monoclinic CaLa₂ZrO₆(010) (P2₁/c), film thickness 12.0 Å by r2SCAN+D3(BJ)-ATM → electron affinity 1.74 eV